Simulation summary

evGW0@r²SCAN gives ScGa2Al2N5 (scandium gallium aluminum nitride) [R3m, rhombohedral] (-1% biaxial strain parallel to (0001)) a calculated bandgap energy of 4.01 eV.

PET-OMat-S (machine-learned potential) gives intermetallic LaSc2In2Ga [I4/mmm, tetragonal] a maximum zone-centre phonon frequency ω_max of the modelled cell of 217.5 cm⁻¹ and a LaSc2In3–LaSc2Ga3 mixing energy (P4/mmm endmembers as reference) of 19.79 meV atom⁻¹.

DFT-r2SCAN gives SrSn4Se5 (strontium tin selenide) [Immm, orthorhombic] (uniaxial strain ε = -3% along [010]) a unit-cell parameter a of 4.316 Å, a cell length b of 5.895 Å, a c of 21.61 Å, a ρ of 5.784 g/cm3, a nearest-neighbor distance averaged over all atoms of 2.948 Å and a shortest Sr–X distance (X in the first shell) of 2.947 Å.

DFT-r2SCAN gives Pd2Au8InSn [P-1] a ρ of 15.81 g/cm3, a nearest-neighbor distance averaged over all atoms of 2.812 Å, a unit-cell parameter a of 5.248 Å, a cell length b of 6.306 Å, a c of 7.055 Å and an average distance d_avg from In to the 12 nearest atoms of 2.931 Å.

DFT-PBEsol predicts that Al2 As3 Ga1 In1 P1 [Pm, monoclinic] (remark: doubtful) has an average high-frequency dielectric constant of 11.02 and a long-wavelength index of refraction (isotropic average) of 3.320.

HISS+SOC gives Cd1 Mg5 S2 Se4 [P1, triclinic] a cell volume per atom of 25.3 Å^3/atom.

DFT-r2SCAN predicts that intermetallic YRhPt [Imma, orthorhombic] has a cell volume per atom of 18.1 Å^3/atom.

DFT-PBEsol gives Bi1 Br5 Cd1 Cl1 In1 [P1, triclinic] a mh* (harmonic average over directions) of 0.645 m_0, a Voigt–Reuss–Hill shear modulus of 5.33 GPa, a Young's modulus E in the Hill approximation of 14.42 GPa, a maximum zone-centre phonon frequency ω_max of the modelled cell of 192.0 cm⁻¹, an InCdBiCl6–InCdBiBr6 mixing energy (P312 endmembers as reference) of 0.542 meV atom⁻¹ and a ν (Hill average) of 0.352.

DFT-PBEsol gives intermetallic Sc2RhPd [Fm-3m, cubic] a resistivity ρ at 300 K of 7.7 μΩ·cm.

DFT-PBEsol gives Ge1 Sn4 Te5 [R-3m, rhombohedral] an elastic stiffness constant C44 of 54.07 GPa, a ν (Hill average) of 0.222, a polycrystalline longitudinal sound velocity of 3.767 km/s, an aggregate shear-wave velocity VS of 2.251 km/s and a θD^el of 238.8 K. In the lab, Sn0.8Ge0.2Te (alloy, NaCl type, Fm-3m) shows a Debye temperature of 130 K (powder, effective value for Sn atoms, cubic phase, p-type, Mössbauer recoilless fraction).

DFT-r2SCAN predicts that LaSbS2F2 [Pmn21] (+2.25% biaxial strain in the (001) plane) has a strain perpendicular to the (001) plane of -2.872 %.

DFT-PBEsol predicts that intermetallic BaRh3Ga2 [P6/mmm, hexagonal] has an elastic stiffness constant C33 of 222.6 GPa, an elastic stiffness constant C44 of 71.22 GPa, a Drude ħω_p (rms average over x, y and z) of 5.170 eV, an intraband plasma energy for polarisation parallel to the basal plane of 3.577 eV, a Drude plasma frequency for light polarized along c of 7.389 eV and a mean ρ0 × λ over crystal directions of 12.86 10⁻¹⁶ Ω m².